[PBEsol] Cd3ZnSTe3 (Amm2): formation energy = -0.39 eV per atom
[PBEsol] Hf3ZrB2S2 (P3m1): formation energy = -1.27 eV per atom
[PBEsol] PdNiF6 (R-3), shear strain of +2.25% between the [0001] and [11-20] directions: largest spin moment on one atom = 1.546 μB, energy relative to the unstrained cell = 1.087 meV/atom, shear stress = 1.323 GPa
[HSE06+D3(BJ)] BiGaO3 (R-3): electron effective mass = 0.94 electron masses
[r2SCAN] silicon mononitride (SiN) (Pnnm): highest zone-centre vibration of the computed cell = 1013 cm⁻¹
[PBEsol] Mg3Zn4S5Se2 (R3m), shear strain of +1.2% between the [0001] and [11-20] directions: theoretical smallest direct gap = 1.745 eV
[r2SCAN] Hg4SSe3 (P-43m) (remark: without LO-TO splitting): highest zone-center phonon = 231 cm⁻¹
[PET-OMat-S (machine-learned potential)] HfTaNb (P3m1): lowest optical phonon at the zone centre (negative if imaginary) = 95.97 cm⁻¹